Simulation summary

Sc2MgMn in P4/mmm, no. 123 was studied in r2SCAN, where its unscreened Drude plasma energy equals 3.63 eV, its minimum unscreened plasma energy over polarizations equals 3.16 eV, its lowest-energy plasmon equals 12.64 eV, its −ε′/ε″ (633 nm) equals 0.32, its solar absorptance at zero transmittance equals 44 % and its luminous transmittance T_lum for a 10 nm thin film equals 37 %.
Cu9SbAs2S12 in I-42m, no. 121 was studied in HSE06, where its theoretical band gap with SOC equals 0.62 eV.